DFT results

crystal & space group & theory & enthalpy of formation [eV atom⁻¹] \\
\hline
NbW6CN6 & P3m1 & DFT (PBEsol) & -0.45 \\